Computed values

Crystal; Symmetry; Functional; Result
Al11 In6 Mn3 O36 Sc4; P321, #150; DFT (r2SCAN); "net magnetization after relaxing the spin orientations 0.00 T; stabilisation of the most favourable collinear or non-collinear magnetic structure with respect to FM 193 meV per magnetic atom"
Fe2 Mg1 O4; R-3m, #166; DFT (r2SCAN); "net magnetization after relaxing the spin orientations 0.00 T; net magnetic moment per magnetic atom with unconstrained spin directions 0.00 Bohr magnetons"